Compound & Space group & Functional & Refractive index at long wavelengths & Electronic permittivity & Refractive index at 589 nm & Birefringence at long wavelengths & Birefringence at 589 nm & Abbe number \\
\hline
CdSbO2F & P21/m & r2SCAN+rVV10 shifted to the HSE06 gap & 1.99 & 3.97 & 2.06 & 0.102 & 0.112 & 20 \\